Calculated properties

[r2SCAN] Ir1 Sb1 Tb1 (space group F-43m, no. 216): calculated density = 11.19 g cm⁻³, energy above the lowest-energy combination of other phases = 79 meV/atom, DOS(EF) = 0.91 per eV per atom
[r2SCAN+rVV10] O5 Ta1 V1 (space group Pnma, no. 62): calculated density = 4.53 g cm⁻³, energy above the lowest-energy combination of other phases = -14 meV/atom, atomisation energy per atom = 6.76 eV atom⁻¹
[vdW-DF-cx] Be4 Se3 Te1 (space group I-42m, no. 121): calculated density = 4.51 g cm⁻³, energy above the lowest-energy combination of other phases = 23 meV/atom
[r2SCAN] Cu3 S4 Zn2 (space group Pm, no. 6): calculated density = 4.69 g cm⁻³, energy above the lowest-energy combination of other phases = 30 meV/atom, atomisation energy per atom = 3.49 eV atom⁻¹, DOS(EF) = 0.31 per eV per atom
[r2SCAN] TiNbIr6 (space group P4/mmm): calculated density = 18.46 g cm⁻³, energy above the lowest-energy combination of other phases = -5 meV/atom, atomisation energy per atom = 7.47 eV atom⁻¹, DOS(EF) = 0.47 per eV per atom
[r2SCAN+rVV10] Hg2 In1 O6 Ta1 (space group R-3, no. 148): calculated density = 10.38 g cm⁻³, energy above the lowest-energy combination of other phases = 52 meV/atom, atomisation energy per atom = 4.69 eV atom⁻¹
[r2SCAN] Cd1 Cu1 Hf2 (space group P4mm, no. 99): calculated density = 11.67 g cm⁻³, energy above the lowest-energy combination of other phases = 21 meV/atom, atomisation energy per atom = 4.58 eV atom⁻¹, DOS(EF) = 0.22 per eV per atom
[r2SCAN] Er2NiBi2 (space group P-4m2): calculated density = 10.57 g cm⁻³, energy above the lowest-energy combination of other phases = 40 meV/atom, DOS(EF) = 0.12 per eV per atom
[r2SCAN] Lu1 Ru2 (space group Fd-3m, no. 227): calculated density = 12.25 g cm⁻³, energy above the lowest-energy combination of other phases = 38 meV/atom, atomisation energy per atom = 5.97 eV atom⁻¹, DOS(EF) = 0.84 per eV per atom
[r2SCAN+rVV10] NaBa2Pt (space group P3m1): calculated density = 4.36 g cm⁻³, atomisation energy per atom = 3.36 eV atom⁻¹, DOS(EF) = 0.587 per eV per atom
[r2SCAN] MgNi4As2 (space group P42/mnm): calculated density = 7.30 g cm⁻³, energy above the lowest-energy combination of other phases = 11 meV/atom, atomisation energy per atom = 4.05 eV atom⁻¹, DOS(EF) = 0.50 per eV per atom
[PBEsol] Nb1 Pt5 Si1 (space group P4/mmm, no. 123): calculated density = 16.96 g cm⁻³, DOS(EF) = 0.76 per eV per atom
[r2SCAN+rVV10] Pd1 Re1 Zr2 (space group Fm-3m, no. 225): calculated density = 10.99 g cm⁻³, energy above the lowest-energy combination of other phases = 60 meV/atom, atomisation energy per atom = 6.57 eV atom⁻¹, DOS(EF) = 0.71 per eV per atom
[r2SCAN+rVV10] Lu3 Rh8 Th2 Y3 (space group Pm-3m, no. 221): calculated density = 10.84 g cm⁻³, energy above the lowest-energy combination of other phases = 65 meV/atom, atomisation energy per atom = 6.27 eV atom⁻¹, DOS(EF) = 0.59 per eV per atom
[r2SCAN] NaAcSiSe4 (space group Ama2): calculated density = 5.06 g cm⁻³, energy above the lowest-energy combination of other phases = -27 meV/atom, atomisation energy per atom = 4.21 eV atom⁻¹
[r2SCAN+rVV10] B2 N1 Na1 O2 (space group Fmm2, no. 42): calculated density = 2.52 g cm⁻³, energy above the lowest-energy combination of other phases = 335 meV/atom, atomisation energy per atom = 5.80 eV atom⁻¹